According to AFQMC, rhombohedral SrSiO3 (strontium metasilicate) (R-3) has a cohesive energy of 5.877 eV atom⁻¹.
At the HSE level, orthorhombic ZrIrCu (Cmcm) (under 5 GPa pressure) shows a theoretical bandgap of 0.00 eV.
At the r²SCAN level, Sc2Au3Cu (P4mm) shows an average DOS within approximately ±0.4 eV of the Fermi level of 0.330 states/eV per atom and a Γ-point frequency of the computational cell's topmost phonon branch of 252.3 cm⁻¹.
According to HSEsol, half-Heusler NbRuSb (F-43m) (-1.2% biaxial strain in the (001) plane) has a theoretical bandgap of 0.92 eV.
According to MACE-MPA-0 (machine-learned potential), Zr3Mn3Co3SiGe2 (Imm2) has an atomic volume of 14.1 Å3/atom.
At the GGA-PBEsol level, triclinic AuCuInGaTeSe3 (P1) shows a bulk modulus B of 61 GPa.
At the SevenNet-l3i5 (machine-learned potential) level, orthorhombic Hf2TiCN2 (Imm2) shows a ΔH_f of -1.53 eV atom⁻¹.
According to AM05, monoclinic Ag2HgSnS3Se (Cm) (uniaxially strained by +1% along [010]) has a ΔE vs. the undeformed cell of 0.329 meV/atom and a uniaxial stress (tension positive) of 0.434 GPa.
At the r²SCAN level, orthorhombic ordered Sn0.6Si0.4 (Imm2) (uniaxially strained by -0.5% along [010]) shows a distance from Si to its farthest first-shell neighbor of 2.622 Å and an average lateral strain of 0.113 %.
At the r²SCAN level, tetragonal ordered CdS0.75Se0.25 (I4/mmm) (uniaxially strained by +1% along [100]) shows a lowest ω_opt(Γ) (< 0 if imaginary) of 47.31 cm⁻¹.
At the r²SCAN level, hexagonal MgPdGa (P-6m2) shows a ΔH_f of -0.56 eV atom⁻¹.
According to PET-OMAD-S (machine-learned potential), hexagonal La2Pd2SnAs (P-6m2) has a lowest ω_opt(Γ) (< 0 if imaginary) of -43.53 cm⁻¹.